Simulation summary

Within HSE, ordered ZnSe$_{0.8}$Te$_{0.2}$ (#160) is found to have a volume per atom of 24.3 Å3/atom.
Within r²SCAN, GeIn$_2$Te (#122) (+1.6% biaxial strain in the (001) plane) is found to have a lattice constant a of 6.497 angstrom, a c of 12.60 angstrom, a calculated density of 5.370 g cm⁻³, a mean NN distance of 2.712 angstrom, a shortest bond length from In to its first coordination sphere of 2.628 angstrom and a largest In–ligand distance in the first coordination shell of 2.961 angstrom.
Within GGA-PBEsol, Nb$_6$TiZr$_2$ (#69) is found to have a volume per atom of 18.4 Å3/atom.
Rh$_2$ScSi$_2$ (#69) was studied in GGA-PBEsol, where its DOS near E$_F$ (about ±0.4 eV) equals 0.426 states/eV per atom.